First-principles data

We ran HSE06-D3(BJ)//r2SCAN+rVV10 on the reaction O-H* + TaCl5 → O-TaCl4* + HCl (first ligand exchange) on amorphous HfO2 with 6.7 OH per nm² (1.19 nm² cell) (remark: r2SCAN+rVV10 missed its lab check on barriers; a higher saddle may lie on the way; one patch of a glass that a learned potential made; the saddle covers only a later part of the step; the saddle covers only part of the step; the saddle may be that of another motion) and found that its reverse barrier (largest rise from a minimum to a saddle) is 0.82 eV.